DFT results

When a (110) film of HfTa2Mn3 (about 9 Å thick, with Co for the outermost Mn) is calculated with HSE, the theoretical band gap E<sub>g</sub> is 0.00 eV. We ran GGA-PBEsol on Cs2RbTaS2Se2 (space group Fmm2) and found that its aggregate compressional wave velocity V<sub>P</sub> is 2.299 km/s, its speed of sound (shear waves, polycrystal) is 1.092 km/s and its θ<sub>D</sub> from elastic constants is 110.5 K. When the (110) La<sub>3</sub>IrAu surface (space group Cmcm) (thickness t = 11.9 Å) is calculated with GGA-PBEsol, the surface energy per unit area is 0.99 J/m². We ran r²SCAN on the (010) CaAuInGa surface (space group Cmc2<sub>1</sub>) (thickness t = 5.3 Å) and found that its theoretical band gap E<sub>g</sub> is 0.00 eV. We ran HSE on the (110) AuIn<sub>6</sub>Bi<sub>2</sub> surface (space group P2/m) (thickness t = 7.6 Å) and found that its DOS near E<sub>F</sub> (about ±0.2 eV) is 0.248 states/eV per atom. When HfZr3S8 (space group R-3m) is calculated with HSE06+D3, the crystallographic density D<sub>x</sub> is 4.152 g/cm³, the mean nearest-neighbor separation is 2.543 Å, the lattice parameter a is 7.304 Å, the lattice parameter c is 18.40 Å, the Hf–neighbour distance averaged over the 6 closest atoms is 2.535 Å and the Zr–neighbour distance averaged over the 6 closest atoms is 2.556 Å. When Sb substituting for Si (site 1 of 3) in Ge3Si (space group P3) (16.7% Sb) is calculated with LDA, the theoretical ε(lowest unoccupied) − ε(highest occupied) is 0.000 eV. When Sr<sub>2</sub>PdIn<sub>2</sub>Sn<sub>4</sub> (space group I4/mmm) is calculated with HSE, the DOS near E<sub>F</sub> (about ±0.2 eV) is 0.468 states/eV per atom. When the (101) Hf<sub>5</sub>MoRu<sub>4</sub> surface (space group P4/mmm) (thickness t = 9.5 Å) is calculated with vdW-DF-C09 (remark: doubtful: it includes the strain energy of another functional's geometry), the surface energy per unit area is 3.30 J/m². When the (010) Pb<sub>3</sub>CdSeTe<sub>3</sub> surface (space group Cm) (thickness t = 4.4 Å) is calculated with r²SCAN, the electron affinity is 3.19 eV. When SiGe<sub>4</sub>C<sub>3</sub> (space group I-42m) is calculated with GGA-PBEsol, the atomic volume is 14.1 Å³ per atom. We ran r²SCAN on the (100) TiVO<sub>4</sub> surface (space group I4<sub>1</sub>md) (thickness t = 9.7 Å) and found that its magnetic moment per atom is 0.17 μB per atom. We ran r2SCAN+rVV10 on a neutral Cr vacancy (6-fold site) in KCr3O8 (space group P-1) (36-atom cell, from the pure elements) and found that its formation energy is 9.17 eV. When a neutral Nb vacancy (site 2 of 2) in Nb3W4Mo (space group P4/mmm) (32-atom cell, from the pure elements) is calculated with GGA-PBEsol, the formation energy is 5.04 eV. When the (100) LaFeSi<sub>3</sub> surface (space group I4mm) (thickness t = 8.3 Å) is calculated with GGA-PBEsol, the DOS near E<sub>F</sub> (about ±0.2 eV) is 0.628 states/eV per atom. We ran r²SCAN on Sc3Ga (space group P63/mmc) and found that its atomic volume is 21.0 Å³ per atom. We ran HSE on the (010) K<sub>2</sub>HgCl<sub>4</sub> surface (space group C2/m) (thickness t = 4.2 Å) and found that its E<sub>vac</sub> − E<sub>VBM</sub> is 7.87 eV. When the (110) surface of Ti2FeIr (space group Fm-3m) (6.4 Å film) is calculated with r²SCAN (remark: doubtful), the DOS near E<sub>F</sub> (about ±0.2 eV) is 0.861 states/eV per atom, the spin polarization around the Fermi energy is -23.76 % and the largest on-site spin moment is 2.523 μ_B. We ran r2SCAN+SOC on Zr<sub>3</sub>Rh<sub>2</sub>AuAl<sub>3</sub> (space group P-62m) (remark: doubtful: it includes the strain energy of another functional's geometry) and found that its formation energy is -0.85 eV per atom. When Cs2PdTeSe (space group Pmc21) is calculated with HSE, the VRH shear modulus G is 5.50 GPa, the Hill-averaged Young's modulus is 15.29 GPa, the Poisson's ratio (Hill) is 0.389, the aggregate compressional wave velocity V<sub>P</sub> is 2.375 km/s, the speed of sound (shear waves, polycrystal) is 1.012 km/s and the θ<sub>D</sub> from elastic constants is 103.4 K. When CaNi2RuO6 (space group R3) is calculated with r²SCAN, the DOS near E<sub>F</sub> (about ±0.4 eV) is 0.251 states/eV per atom, the spin polarization around the Fermi energy is 64.67 % and the largest on-site spin moment is 1.687 μ_B. When Se substituting for Te (Se<sub>Te</sub>) (site 1 of 3) in Zn<sub>7</sub>S<sub>4</sub>Te<sub>3</sub> (space group R3m) (site fraction 1/9) is calculated with HSE (remark: doubtful: it includes the strain energy of another functional's geometry), the substitution energy is -0.77 eV. We ran vdW-DF3-opt1 on I substituting for S (I<sub>S</sub>) (site 2 of 3) in ordered CdS<sub>0.6</sub>Te<sub>0.4</sub> (space group R3m) (site fraction 1/12) and found that its theoretical ε(lowest unoccupied) − ε(highest occupied) is 0.000 eV. We ran vdW-DF2 on the (110) ordered Mg<sub>0.8</sub>Zn<sub>0.2</sub>Cu surface (space group P4/mmm) (thickness t = 8.7 Å) (remark: doubtful: it includes the strain energy of another functional's geometry) and found that its surface energy per unit area is 0.88 J/m². When Sb substituting for Al in gamma′-Ni3Al (space group Pm-3m) (1 in 8) is calculated with optB88-vdW (remark: doubtful), the total magnetic moment per cell is 4.088 μ_B. When Sb substituting for P in PNF2 (space group Cmc21) (1 in 8) is calculated with DD-RSH-CAM, the theoretical max. energy gap near E<sub>F</sub> is 8.245 eV and the theoretical ε(lowest unoccupied) − ε(highest occupied) is 8.245 eV. When the (11-20) CoNi<sub>2</sub>Cu surface (space group R-3m) (thickness t = 6.2 Å) is calculated with HSE (remark: doubtful: the run may have ended in a false, metastable or unconverged electronic or spin state), the magnetic moment per atom is 0.94 μB per atom. When a neutral B monovacancy (V<sub>B</sub>) in Nb<sub>2</sub>FeB<sub>2</sub> (space group P4/mbm) (30-atom simulation cell) is calculated with r²SCAN, the largest host-atom relaxation distance is 0.067 Å. We ran OFR2 on a 2D sheet of ordered PtS<sub>1.5</sub>Se<sub>0.5</sub> (space group C2/m) (2-layer) and found that its electron affinity is 4.55 eV. We ran GGA-PBEsol on Zn<sub>2</sub>SnGeAsSb<sub>3</sub> (space group P1) and found that its atomic volume is 28.0 Å³ per atom. We ran r2SCAN+rVV10 on the (001) surface of Co4GaSe8 (space group F-43m) (10.0 Å film) and found that its surface energy per unit area is 0.49 J/m². We ran r²SCAN on the (100) Rh<sub>6</sub>CoPt<sub>2</sub> surface (space group C2/m) (thickness t = 16.2 Å) and found that its DOS near E<sub>F</sub> (about ±0.2 eV) is 1.254 states/eV per atom, its spin polarization around the Fermi energy is 0.53 % and its largest on-site spin moment is 2.348 μ_B.